r2SCAN+U gives NiReF6 (space group R-3) an electron DOS mass m_de of 9.6 m_e, a conduction-band effective DOS at 300 K of 7.5e+20 cm^-3, an energy separation to the next conduction band of the same spin of 0.01 eV, an energy of the opposite-spin conduction band minimum above the CBM of 0.36 eV, a hole effective mass m_h* of 24 m_e and a m_h* (DOS) of 19 m_e. r2SCAN+rVV10 shifted to the HSE06 gap predicts that thallium manganese neptunium sulfide (Tl2MnNp2S6) (space group C2/m, No. 12) has a static refractive index n(0) of 2.57, an electronic dielectric constant of 6.60, a RI at 589 nm of 2.97, a long-wavelength refractive-index anisotropy of 0.132, a double refraction for 589 nm light of 0.456 and a threshold energy for direct absorption of 1 per micrometer of 2.03 eV. r2SCAN predicts that Ti4C2AsS (space group P-6m2) has an elastic shear modulus of 125 GPa, a tensile modulus of 306 GPa, a Poisson ratio of 0.22, a density ρ of 5.20 g/cc, a bulk modulus under hydrostatic loading of 185 GPa and a universal elastic anisotropy index of 0.24. r2SCAN+rVV10 predicts that C6H12CuN2O8 (space group Fdd2) has a bulk modulus K of 28 GPa. r2SCAN+rVV10 predicts that C18H16O6 (space group P-1) has an effective mass of electrons of 4.60 m_e. r2SCAN gives the Zr-V-Fe compound Zr3VFe8 (space group R3m, No. 160) a V magnetic moment of -2.42 Bohr magnetons. r2SCAN gives the Ti-Pd-In compound Ti3Pd2In2 (space group R-3m, No. 166) a Drude plasma energy ħΩ_p of 2.34 eV, an rms Fermi velocity ⟨v_F²⟩^(1/2) of 2.95 ×10⁵ m/s, an electrical resistivity times electron MFP of 29.3 ×10⁻¹⁶ Ω m², a ħω_p,min of 2.27 eV, a largest principal plasma frequency of 2.47 eV and a ρλ product along the best axis of 27.7 ×10⁻¹⁶ Ω m². r2SCAN+U+rVV10 predicts that Cu3O2(AsF6) (space group C2/m) has a Cu 3d PDOS at E_F (states/eV/Cu atom) of 0.11, an As 4s PDOS at E_F (states/eV/As atom) of 0.003, an As 4p PDOS at E_F (states/eV/As atom) of 0.001, an O 2p PDOS at E_F (states/eV/O atom) of 0.083 and a F 2p PDOS at E_F (states/eV/F atom) of 0.002. r2SCAN predicts that gold oxide (AuO) (space group P2_1/c, No. 14) has an elastic shear modulus of 28.2 GPa, a tensile modulus of 76.5 GPa, a Poisson ratio of 0.36, a density ρ of 12 g/cc, a bulk modulus under hydrostatic loading of 78.2 GPa and a universal elastic anisotropy index of 2.8. r2SCAN gives BaPdO2 (space group P4/mmm) an unscreened Drude plasma energy of 2.89 eV, a lowest principal unscreened plasma frequency of 1.03 eV, a first (lowest) plasmon energy of 1.08 eV, a width of the transparency window above the plasmon of 0.00 eV, a solar absorptivity of the opaque material of 75 % and a VLT (10 nm film) of 83 %. r2SCAN + SOC gives barium silver scandium sulfide (BaAgScS3) (space group Pnma, No. 62) a spin splitting ΔE_VB of 0.00 meV, a k-linear spin-splitting coefficient of the valence band of 0.00 eV Å, a conduction-band spin splitting Δ_c of 0.00 meV and a spin-splitting coefficient α_CB of 0.00 eV Å. r2SCAN gives Y2Ir3ZnGe4 (space group P-4m2) a d_NN(Ir–Ge) of 2.40 angstrom, a d_NN(Zn–Ge) of 2.53 angstrom and a d_NN(Y–Ge) of 3.18 angstrom. r2SCAN+U shifted to the HSE06 gap gives Fe4Ti2O9 (space group P-1) a static refractive index n(0) of 2.45, an electronic dielectric constant of 5.98, a RI at 589 nm of 2.24, a long-wavelength refractive-index anisotropy of 0.251, a double refraction for 589 nm light of 0.494 and a threshold energy for direct absorption of 1 per micrometer of 1.52 eV. r2SCAN+U gives CeHf2MoO8 (space group Cmmm) an electron DOS mass m_de of 27 m_e, a conduction-band effective DOS at 300 K of 3.6e+21 cm^-3, an energy separation to the next conduction band of the same spin of 0.10 eV, a hole effective mass m_h* of 8.6 m_e, a m_h* (DOS) of 8.4 m_e and a valence band effective density of states N_v at 300 K of 6.1e+20 cm^-3. r2SCAN gives the Mn-Co-Pt-Zn compound MnCoPtZn (space group F-43m, No. 216) an electronic density of states at the Fermi level N(E_F) of 0.31 per eV per atom. HSE06 gives B2CaO6Y (space group R-3, No. 148) a calculated bandgap E_g for a single spin orientation of 7.68 eV. r2SCAN predicts that yttrium palladium indium germanide (Y2Pd4InGe3) (space group P-4m2, No. 115) has an interband ε_2 at 0.5 eV of 63, an interband ε_2 at 0.75 eV of 35, an interband ε_2 at 1 eV of 26, an interband ε_2 at 1.25 eV of 19, an interband ε_2 at 1.5 eV of 14 and an interband ε_2 at 2 eV of 11. r2SCAN gives strontium palladium copper antimonide (SrPdCuSb2) (space group P4/nmm, No. 129) an interband ε_2 at 3 eV of 12 and an interband ε_2 at 5 eV of 7.0. r2SCAN shifted to the HSE06 gap predicts that cesium lithium plutonium fluoride (CsLiPu2F8) (space group P2/m, No. 10) has an index of refraction along a at a wavelength of 589 nm of 1.53, an index of refraction for b-polarized light (589 nm) of 1.55 and a n(589 nm, E ⊥ ab) of 1.56. r2SCAN gives the Zr-Cr-Mn-Fe compound Zr4Cr4MnFe3 (space group Amm2, No. 38) a mean Bader charge on zirconium atoms of 1.22 e, a mean Bader charge on chromium atoms of -0.37 e, a mean Bader charge on manganese atoms of -0.52 e and a mean Bader charge on iron atoms of -0.96 e. HSE06 gives F6FeGe (space group P-1, No. 2) a calculated bandgap energy of 3.56 eV. r2SCAN+U predicts that strontium cadmium manganese fluoride (SrCdMn2F8) (space group Cmmm, No. 65) has a volume per atom of 15.1 Å³/atom. r2SCAN predicts that lithium manganese vanadium sulfide (Li3MnV2S6) (space group C2/m, No. 12) has a Mn magnetic moment of 3.74 Bohr magnetons and a V magnetic moment of 1.76 Bohr magnetons. r2SCAN + SOC predicts that copper indium aluminum sulfide (Cu2InAlS4) (space group I-42m, No. 121) has a r²SCAN energy gap with spin-orbit interaction of 0.86 eV. r2SCAN gives dimanganese nitride (space group P4_2/mnm, No. 136) a product of resistivity and electron mean free path along the least favourable axis of 32.8 ×10⁻¹⁶ Ω m². r2SCAN gives As4HfNi3PdTiZr (space group Pm, No. 6) a Drude plasma energy ħΩ_p of 1.05 eV, an rms Fermi velocity ⟨v_F²⟩^(1/2) of 1.99 ×10⁵ m/s, an electrical resistivity times electron MFP of 96.7 ×10⁻¹⁶ Ω m², a ħω_p,min of 0.81 eV, a largest principal plasma frequency of 1.16 eV and a ρλ product along the best axis of 73.0 ×10⁻¹⁶ Ω m². r2SCAN+rVV10 predicts that cesium cobalt rhodium selenide (CsCoRhSe3) (space group P2_1/m, No. 11) has a d_NN(Co–Se) of 2.35 angstrom, a d_NN(Rh–Se) of 2.46 angstrom and a d_NN(Cs–Se) of 3.52 angstrom. HSE06 predicts that Tl2MgFeF6 (space group Immm) has a calculated bandgap energy of 3.44 eV. r2SCAN+rVV10 gives magnesium aluminum telluride (MgAl2Te4) (space group I-4, No. 82) a m_e* in the ab plane of 0.57 m_e and a m_e*[001] of 0.51 m_e. r2SCAN+rVV10 predicts that Ca6In2NSe (space group Fm-3m, No. 225) has a principal EFG component V_zz at the Ca site of -6.41 ×10²¹ V/m², a calcium electric field gradient (EFG) asymmetry parameter of 0.00, a magnitude of the Ca quadrupole coupling constant of 6.32 MHz, a Ca NQR frequency ν_NQR (highest line) of 1.35 MHz, a principal EFG component V_zz at the In site of 0.083 ×10²¹ V/m² and an indium electric field gradient (EFG) asymmetry parameter of 0.00. r2SCAN+U+rVV10 predicts that thallium manganese tin chloride (TlMnSn2Cl8) (space group P-1, No. 2) has a mean Bader charge on thallium atoms of 0.80 e, a mean Bader charge on manganese atoms of 1.59 e, a mean Bader charge on tin atoms of 1.35 e and a mean Bader charge on chlorine atoms of -0.64 e. r2SCAN gives the Ca-La-Ru compound CaLa3Ru (space group Cm, No. 8) a product of resistivity and electron mean free path along the least favourable axis of 48.0 ×10⁻¹⁶ Ω m².